Calculated properties

PBE+D3(BJ) predicts that Pt3SSe5 (space group P3m1) (+1.5% biaxial strain in the (0001) plane) has an εzz (z normal to the (0001) plane) of -2.064 %.
DFT-PBE gives Ti2HfCN2 (space group P3m1) (+1% biaxial strain in the (0001) plane) an εzz (z normal to the (0001) plane) of -0.631 %.
DFT-PBEsol gives IrCo (space group R-3m) (-0.5% biaxial strain in the (0001) plane) an εzz (z normal to the (0001) plane) of 0.246 %.
PBE+D3(BJ) predicts that BiSbSTe2 (space group R3m) (-2.4% biaxial strain in the (0001) plane) has an εzz (z normal to the (0001) plane) of 2.591 %.
rev-vdW-DF2 predicts that MoZrSe4 (space group P-6m2) (+1% biaxial strain in the (0001) plane) has an εzz (z normal to the (0001) plane) of -0.474 %.
DFT-PBEsol predicts that GaAlB2N4 (space group P3m1) (-1.5% biaxial strain in the (0001) plane) has an εzz (z normal to the (0001) plane) of 0.427 %.
DFT-PBEsol predicts that ordered In1.5Al0.5O3 (space group R3) (-2.4% biaxial strain in the (0001) plane) has an εzz (z normal to the (0001) plane) of 2.307 %.
DFT-PBE gives SnSi5 (space group P3m1) (+0.5% biaxial strain in the (0001) plane) an εzz (z normal to the (0001) plane) of -0.203 %.
DFT-PBE gives RuNi (space group R-3m) (+1% biaxial strain in the (0001) plane) an εzz (z normal to the (0001) plane) of -0.590 %.
PBE+D3(BJ) predicts that 1T-NbSe2 (space group P-3m1) (-3% biaxial strain in the (0001) plane) has an εzz (z normal to the (0001) plane) of 1.726 %.
PBE+D3(BJ) predicts that YMoSe3 (space group P3m1) (+3.6% biaxial strain in the (0001) plane) has an εzz (z normal to the (0001) plane) of -3.356 %.
PBE+D3(BJ) predicts that ordered InSe0.75S0.25 (space group P3m1) (-2% biaxial strain in the (0001) plane) has an εzz (z normal to the (0001) plane) of 1.510 %.